* tetragonal CaRh2P2 (I4/mmm), compare: structure: BEEF-vdW E_f (BEEF-vdW) -0.934 eV per atom, Bayesian error estimate for the energy of formation (BEEF-vdW) 0.105 eV per atom, uncertainty in the energy above the trial's reported lower-energy polymorph 50 meV atom⁻¹, fraction of the ensemble placing it below the lower-energy structure in its trial report 41 %
* ErPt2B2C (I4/mmm): PBEsol logarithmic average phonon frequency ω_log 15.1 meV, London magnetic penetration depth of the defect-free crystal 58 nm, ξ_clean 17 nm, superconducting gap variation over the Fermi surface 45 %, λ⟨ω²⟩ 1548 meV²
* monoclinic Th2Sb2AsS (P2_1/m): r²SCAN+rVV10 volumetric mass density 8.77 g cm⁻³, signed distance to the hull of all other phases (positive above) -16 meV atom⁻¹, energy of cohesion 5.49 eV per atom, electronic density of states at the Fermi level N(E_F) 0.25 per eV per atom
* monoclinic LiCaCl3 (C2/m): r2SCAN volume per atom 25.1 Å3/atom